Task: estimate the DFT-r2SCAN result for orthorhombic ZrRh (Cmcm, #63).
Answer: theoretical density 8.91 g/cc, E_compound − E_competing phases -80 meV per atom, E_coh per atom 6.42 eV/atom and DOS at EF 0.39 per eV per atom

Q: What does HSEsol give for triclinic ordered Zr0.875Ti0.125O2 (P1, #1)?
A: The formation energy is -3.61 eV/atom.

Q: What does DFT-r2SCAN give for CaAl2O4 (Pna21)?
A: The shear elastic modulus is 50 GPa and the modulus of elasticity is 128 GPa.

Task: estimate the the study of a defect (r2SCAN, against HSE06's band edges) result for Cr on Si's site in 4H-SiC (P63mc).
Answer: E_form (mid-gap Fermi level, growth conditions favoring the defect) 1.84 eV and formation energy of the defect on its preferred site (Fermi level at midgap, most favourable chemical potentials) 1.81 eV

Task: estimate the the study of a defect (r2SCAN, against HSE06's band edges) result for the point defect Cd_Al in cubic ordered Ga0.75Al0.25P (P-43m, #215).
Answer: E_form (mid-gap Fermi level, growth conditions favoring the defect) 0.46 eV

Q: What does r2SCANh give for Ga4As3P (P-43m)?
A: The volume is 21.9 A^3/atom.

Q: What does r2SCAN+D4 give for tetragonal aurous iodide (AuI) (P42/ncm, #138)?
A: The formation energy is -0.05 eV/atom.
Experiment gives it a formation enthalpy of 0.2 kcal/mol (298 K).

Task: estimate the r2SCAN+rVV10 result for Cs2NaSbCl6 double perovskite.
Answer: formation energy -1.86 eV/atom

Task: estimate the PBE0 result for triclinic Sr7Mg16NiO24 (P1, #1).
Answer: formation energy -2.64 eV/atom

Task: estimate the B3LYP result for cubic CrSi28C3 (I-43m, #217).
Answer: theoretical density 2.45 g/cc and E_compound − E_competing phases 258 meV per atom

Task: estimate the DFT-r2SCAN result for the (211) surface of antiperovskite Sr3PbO (Pm-3m) (remark: on (211), N next to Sr, H to O).
Answer: DFT-r2SCAN energy of side-by-side NH3 dissociation products -0.14 eV

Q: What does vdW-DF-cx give for rhombohedral HgTl2O (R3m, #160)?
A: The theoretical density is 10.97 g/cc and the E_compound − E_competing phases is 15 meV per atom.

Task: estimate the RPBE result for the (100) surface of HoThCo4 (F-43m) (slab: large).
Answer: DFT (RPBE) adsorption energy for C* 0.813 eV, DFT-RPBE CH3 adsorption energy 0.53 eV and difference in adsorption energy (C minus CH3) calculated with the RPBE functional 0.28 eV

Q: What does DFT-r2SCAN give for the (120) surface of Zr5Ge4 (Pnma)?
A: The E_vac − EF is 3.74 eV.

Q: What does DFT-HSE06 give for monoclinic thorium titanate (ThTi2O6) (C2/c, #15)?
A: The net magnetic moment μ is 0.00 Bohr magnetons per atom.

Task: estimate the DFT-r2SCAN result for the (100) surface plane of monoclinic AgZn2O(BO3) (P21/c, #14).
Answer: surface energy per unit area 0.58 J m-2